- SrZrF6 in R-3, No. 148: GAM computed E_g (direct) 6.888 eV
- SrCuOF in P4/nmm, No. 129: HSEsol computed E_g (direct) 1.589 eV